First-principles data

orthorhombic MgCoCrS4 (Imma, #74); DFT-r2SCAN; max. atomic spin moment m_s: 2.735 μ_B
PrCo2Si2 (I4/mmm); MVS; max. atomic spin moment m_s: 1.889 μ_B
half-Heusler GdNiBi, neutral nickel antisite on the bismuth site (Ni_Bi), 24-atom cell; DFT-PBEsol; max. atomic spin moment m_s: 6.975 μ_B
delafossite YCuO2 (R-3m), Sb substituting for Cu, 1 in 7; DFT-PBEsol (remark: doubtful: the result may have an error that comes from the set-up or the analysis); max. atomic spin moment m_s: 0.215 μ_B
europium orthovanadate, (001)-oriented film, about 11 Å thick, with Se for the outermost O; DFT-r2SCAN (remark: doubtful: the cell isn't fully relaxed); max. atomic spin moment m_s: 6.434 μ_B
PbCuF4 (C2/m), (100) surface, 11.7 Å film; DFT-PBEsol; max. atomic spin moment m_s: 0.685 μ_B
tetragonal GdBi2O4Cl (P4/mmm, #123), tin-on-bismuth substitution (Sn_Bi), under -3% of biaxial strain in the (001) plane, 25% Sn; DFT-HSE06 (remark: doubtful); max. atomic spin moment m_s: 6.837 μ_B
rhombohedral InNiF6 (R-3, #148), (10-10) surface, 7.3 Å film; DFT-r2SCAN; max. atomic spin moment m_s: 2.080 μ_B